Simulation summary

r²SCAN+U gives rhombohedral Mn₅Ba₄Rb₂TeO₁₈ (R3̄m, #166) an elongation of the Wulff polyhedron of 1.68, a fraction of the Wulff shape covered by the predominant {hkl} family of 62 %, an average surface energy of the equilibrium crystal shape of 0.72 J m⁻², a formation energy at a particle size of 5 nm of -2.140 eV/atom and a degree of sphericity of the equilibrium crystal habit of 0.88.